DFT results

tantalum nitride (Ta2N) in P-31m, #162, vanadium interstitial migration by r2SCAN => Bader charge of V (at the transition state) 0.06 e, magnetic moment of V (at the transition state) 0 μB, relaxation volume (at the transition state) 16.0 Å³, shortest V-N distance (at the transition state) 2.16 Å, shortest V-Ta distance (at the transition state) 2.21 Å
Nb2N in P-31m, V on Nb's site by r2SCAN => Bader charge of V 0.89 e, magnetic moment of V 0.38 μB, relaxation volume -4.1 Å³, shortest V-N distance 2.09 Å
molybdenum carbide (MoC) in P-6m2, #187, vanadium interstitial migration by r2SCAN => Bader charge of V (in the lowest state) 0.70 e, magnetic moment of V (in the lowest state) 0 μB, relaxation volume (in the lowest state) 14.3 Å³, shortest V-C distance (in the lowest state) 2.17 Å, shortest V-Mo distance (in the lowest state) 2.25 Å